DFT results

crystal, symmetry, method, result
Ca2Ga3Al4Ge, P-4m2, DFT-r2SCAN, average partial charge on calcium by Bader partitioning 1.40 e; average partial charge on gallium by Bader partitioning -1.92 e; average partial charge on aluminum by Bader partitioning 1.15 e; average partial charge on germanium by Bader partitioning -1.64 e
Rb3(SeO4)F, P-43m, DFT-r2SCAN, shortest Se–O bond length 1.65 Å; shortest Rb–F bond length 2.88 Å
RbTlGeOS2, C2/m, r2SCAN+SOC, spin splitting of the valence band 0.00 meV; valence-band spin-splitting strength α_v 0.00 eV Å; conduction-electron spin splitting 0.00 meV; linear spin-splitting coefficient of the conduction band 0.00 eV Å
Sr4Ca4CuCo7O24, Cm, r2SCAN+U, mean Sr Bader volume 14.6 Å3; mean Ca Bader volume 11.5 Å3; mean Cu Bader volume 7.5 Å3; mean Co Bader volume 6.7 Å3; mean O Bader volume 11.6 Å3